DFT results

Formula & System & Method & Remark & Energy change on moving the solute from a substitutional site in bulk CuAl$_{2}$ to the most stable segregation site [eV] \\
\hline
S occupying Cu sites at the (211) twin boundary of θ-CuAl$_{2}$ & 1 solute atom per 0.74 nm² & DFT-r2SCAN & not checked against measurements; the solute relaxes over 1 Å off that site & -0.50 \\